Simulation summary

formula  space group  system  functional  result  experiment
CoAl2  P2/m  (001) surface, 12.7 Å film  RPBE  density of states N(E) averaged over approximately EF ± 0.2 eV 0.603 states/eV per atom  -
HfSiO4  I41/amd  (110) surface, 9.3 Å film  HSE06@PBE  calculated band gap 6.3 eV  bulk HfSiO4 (amorphous): band gap = 6.0 eV